YCu6O8Cl (Fm-3m): theory against experiment

Lattice constant a
- calculated, r2SCAN: 9.171 Å
- lab: 9.256 Å (298 K, neutron powder diffraction)